Computed values

formula	space group	case	method	remark	defect density required to reduce the lattice thermal conductivity by 10% at 300 K [cm^-3]	defect density required to reduce the lattice thermal conductivity by 50% at 300 K [cm^-3]
β-Ga2O3	C2/m	S on O's site, threefold (two octahedral Ga neighbors) O site, charge +2, S relaxed off the site, no free-carrier scattering, averaged over directions	PBEsol (partly with r²SCAN force constants) + T-matrix and Boltzmann transport	the same calculation in r2SCAN missed its lab check on dopants that give free carriers; the defect's scattering is probably a little low	3.7e+19	6.1e+20